DFT results

## tetragonal HfZrIn6 (I4mm, tetragonal)
PET-OMat-S (machine-learned potential) results
min. optical phonon freq. at Γ (imag. as negative): 50.27 cm^-1

## trigonal Li2MnN2 (P-3m1, trigonal), +0.75% uniaxial strain along [1-100]
PET-OMat-S (machine-learned potential) results
min. optical phonon freq. at Γ (imag. as negative): 289.0 cm^-1